Simulation summary

Compound	Space group	System	experiment	Method	Result
Mg2MnO6Pb	No. 146	-	-	hybrid DFT (HSE06)	calculated largest spacing between adjacent energy levels near the Fermi level 2.750 eV; calculated ε(lowest unoccupied) − ε(highest occupied) 2.750 eV; max. atomic spin moment m_s 2.796 μB
BrTe2	No. 62	I_Br (site 2 of 2), sublattice concentration 1/16	undoped BrTe2 (phase not stated): band gap = 0.6 eV (single crystal, electrical conductivity vs temperature)	r2SCAN+D3(BJ)	calculated largest spacing between adjacent energy levels near the Fermi level 0.509 eV; calculated ε(lowest unoccupied) − ε(highest occupied) 0.509 eV